Calculated properties

When the neutral C vacancy (next to 4 Mo and 2 W) in tetragonal WMoC (I-4m2) (supercell size: 30 atoms, reference: pure elements) is calculated with r²SCAN, the defect formation energy is 0.79 eV.

We ran PBEsol on a neutral Zn-on-Cd antisite in CdZnO2 (P4/mmm) (32-atom cell, from the pure elements) and found that its defect formation energy is -0.89 eV.